Q: What does a collision-limit estimate on ωB97M-V//PBE0-D3(BJ) give for the gas-phase reaction InBr3(PH3) → InBr3 + PH3 (remark: not checked against measurements)?
A: The log₁₀ of the upper-bound high-pressure-limit rate coefficient in s⁻¹ at 200 °C is 10.4, the log₁₀ of the upper-bound high-pressure-limit rate coefficient in s⁻¹ at 300 °C is 11.5 and the log₁₀ of the upper-bound high-pressure-limit rate coefficient in s⁻¹ at 400 °C is 12.3.

Q: What does a collision-limit estimate on CCSD(T)//PBE0-D3(BJ) give for the gas-phase reaction BCl3 → BCl2 + Cl (remark: not checked against measurements)?
A: The log₁₀ of the upper-bound high-pressure-limit rate coefficient in s⁻¹ at 200 °C is -36.4, the log₁₀ of the upper-bound high-pressure-limit rate coefficient in s⁻¹ at 300 °C is -27.0 and the log₁₀ of the upper-bound high-pressure-limit rate coefficient in s⁻¹ at 400 °C is -20.4.

Q: What does a collision-limit estimate on ωB97M-V//PBE0-D3(BJ) give for the gas-phase reaction CoCp(CO)(NMe3) → CoCp(NMe3) + CO (remark: not checked against measurements; a ground state's spin is unsure)?
A: The log₁₀ of the upper-bound high-pressure-limit rate coefficient in s⁻¹ at 200 °C is 6.5, the log₁₀ of the upper-bound high-pressure-limit rate coefficient in s⁻¹ at 300 °C is 8.5 and the log₁₀ of the upper-bound high-pressure-limit rate coefficient in s⁻¹ at 400 °C is 9.8.

Task: estimate the a collision-limit estimate on ωB97M-V//PBE0-D3(BJ) result for the gas-phase reaction Al(dmp)3 → Al(dmp)2 + dmp (dmp: 3-dimethylaminopropyl) (remark: not checked against measurements).
Answer: log₁₀ of the upper-bound high-pressure-limit rate coefficient in s⁻¹ at 200 °C -17.5, log₁₀ of the upper-bound high-pressure-limit rate coefficient in s⁻¹ at 300 °C -10.6 and log₁₀ of the upper-bound high-pressure-limit rate coefficient in s⁻¹ at 400 °C -5.7

Task: estimate the a collision-limit estimate on PBE0-D3(BJ) result for the gas-phase reaction TaI2 → TaI + I (remark: not checked against measurements; a ground state's spin is unsure; spin-orbit coupling is treated only roughly).
Answer: log₁₀ of the upper-bound high-pressure-limit rate coefficient in s⁻¹ at 200 °C -27.9, log₁₀ of the upper-bound high-pressure-limit rate coefficient in s⁻¹ at 300 °C -20.2 and log₁₀ of the upper-bound high-pressure-limit rate coefficient in s⁻¹ at 400 °C -14.8

Task: estimate the a collision-limit estimate on r2SCAN-D4//PBE0-D3(BJ) result for the gas-phase reaction GaH2(OSiMe3) → GaH2 + OSiMe3 (remark: not checked against measurements).
Answer: log₁₀ of the upper-bound high-pressure-limit rate coefficient in s⁻¹ at 200 °C -30.4, log₁₀ of the upper-bound high-pressure-limit rate coefficient in s⁻¹ at 300 °C -21.9 and log₁₀ of the upper-bound high-pressure-limit rate coefficient in s⁻¹ at 400 °C -15.9

Q: What does a collision-limit estimate on r2SCAN-D4//PBE0-D3(BJ) give for the gas-phase reaction Fe(hfac)2 → Fe(hfac) + hfac (hfac: hexafluoroacetylacetonato) (remark: not checked against measurements; a ground state's spin is unsure)?
A: The log₁₀ of the upper-bound high-pressure-limit rate coefficient in s⁻¹ at 200 °C is -35.2, the log₁₀ of the upper-bound high-pressure-limit rate coefficient in s⁻¹ at 300 °C is -25.3 and the log₁₀ of the upper-bound high-pressure-limit rate coefficient in s⁻¹ at 400 °C is -18.3.

Task: estimate the a collision-limit estimate on ωB97M-V//PBE0-D3(BJ) result for the gas-phase reaction SnMe3(O2CH) → SnMe3 + O2CH (remark: not checked against measurements).
Answer: log₁₀ of the upper-bound high-pressure-limit rate coefficient in s⁻¹ at 200 °C -27.3, log₁₀ of the upper-bound high-pressure-limit rate coefficient in s⁻¹ at 300 °C -19.2 and log₁₀ of the upper-bound high-pressure-limit rate coefficient in s⁻¹ at 400 °C -13.5

Task: estimate the a collision-limit estimate on ωB97M(2)//PBE0-D3(BJ) result for the gas-phase reaction TaCpCl4 → TaCl4 + Cp (remark: not checked against measurements).
Answer: log₁₀ of the upper-bound high-pressure-limit rate coefficient in s⁻¹ at 200 °C -11.6, log₁₀ of the upper-bound high-pressure-limit rate coefficient in s⁻¹ at 300 °C -5.9 and log₁₀ of the upper-bound high-pressure-limit rate coefficient in s⁻¹ at 400 °C -1.9

Task: estimate the a collision-limit estimate on ωB97M-V//PBE0-D3(BJ) result for the gas-phase reaction LaCp2(NHMe) → LaCp2 + NHMe (remark: not checked against measurements).
Answer: log₁₀ of the upper-bound high-pressure-limit rate coefficient in s⁻¹ at 200 °C -22.8, log₁₀ of the upper-bound high-pressure-limit rate coefficient in s⁻¹ at 300 °C -15.6 and log₁₀ of the upper-bound high-pressure-limit rate coefficient in s⁻¹ at 400 °C -10.6

Task: estimate the a collision-limit estimate on ωB97M-V//PBE0-D3(BJ) result for the gas-phase reaction HfCl(OiPr)3 → Hf(OiPr)3 + Cl (remark: not checked against measurements).
Answer: log₁₀ of the upper-bound high-pressure-limit rate coefficient in s⁻¹ at 200 °C -40.5, log₁₀ of the upper-bound high-pressure-limit rate coefficient in s⁻¹ at 300 °C -30.3 and log₁₀ of the upper-bound high-pressure-limit rate coefficient in s⁻¹ at 400 °C -23.2

Q: What does a collision-limit estimate on CCSD(T)//PBE0-D3(BJ) give for the gas-phase reaction InBr3(OMe2) → InBr3 + Me2O (remark: not checked against measurements)?
A: The log₁₀ of the upper-bound high-pressure-limit rate coefficient in s⁻¹ at 200 °C is 7.2, the log₁₀ of the upper-bound high-pressure-limit rate coefficient in s⁻¹ at 300 °C is 9.0 and the log₁₀ of the upper-bound high-pressure-limit rate coefficient in s⁻¹ at 400 °C is 10.3.